At the hybrid DFT (HSE06) level, tetragonal Zn2TeS (I-42d) shows a calculated band gap of 2.50 eV. Experiment gives ZnS0.5Te0.5 (alloy) a band gap of 2.36 eV.

According to TASK, rhombohedral K4CdP2 (R-3m) has a calculated smallest vertical gap minus fundamental gap at the TASK level of 0.08 eV.

According to DFT (r2SCAN), GaTi4S8 (F-43m) has a mean atomic volume of 19.2 Å³ per atom.

At the DFT (r2SCAN) level, orthorhombic Y3Cu2Ga (Cmcm) shows a net magnetization of 0.00 μ_B/atom.

At the DFT (r2SCAN) level, Ba2CuS3 (Cmcm) shows a heat of formation of -1.61 eV per atom.

At the HSE06+D3 level, kesterite CZSiS shows a net magnetization of 0.00 μ_B/atom.

At the hybrid DFT (HSE06) level, monoclinic Li4(OH)3Cl (P2_1/m) shows a calculated smallest direct band-gap energy E_g,dir of 6.58 eV.

According to hybrid DFT (HSE06), tetragonal AgCuHgSiS4 (I-4) has a calculated smallest direct band-gap energy E_g,dir of 1.50 eV.

At the an optimally tuned hybrid (PBE-based, with a spin-orbit correction) level, orthorhombic ZrSnSe4 (Imm2) shows a calculated lowest direct band gap minus fundamental band gap from the optimally tuned hybrid of 0.32 eV.

At the G0W0 from r²SCAN level, orthorhombic AgAsSe (Pnma) shows a G0W0 electron lifetime at 2 eV of 7.6 fs, an electron λ_inel (2 eV, G₀W₀) of 2.2 nm, an electron λ_inel (5 eV, G₀W₀) of 1.1 nm, a hot-hole lifetime at 2 eV (G0W0) of 5.7 fs and an inelastic mean free path (IMFP) of 2 eV holes from G₀W₀ of 2.1 nm.

At the Boltzmann equation in the hybrid HSE06 level, monoclinic TlAgCdTe3 (Cm) (temperature: 300) shows an orientationally averaged κ_ph at T = 300 K from the BTE with HSE06 force constants of 2.06 W m⁻¹ K⁻¹, a min. principal κ_L (300 K, BTE, HSE06) of 1.83 W m⁻¹ K⁻¹, a ratio of maximum to minimum directional lattice thermal conductivity at 300 K from the Boltzmann transport equation with HSE06 of 1.22, a mean frequency-normalised phonon linewidth at 300 K from HSE06 Boltzmann transport of 4.20 % and a relative coherence contribution to the lattice thermal conductivity at 300 K (BTE, HSE06) of 4.00 %.

At the DFT (r2SCAN) level, Ca3Nb2O8 (I41/a) shows an electronic contribution to the dielectric constant of 4.09, a lowest zone-center optical phonon frequency of 91 1/cm and a highest phonon frequency at Γ with the non-analytical term correction of 829 1/cm.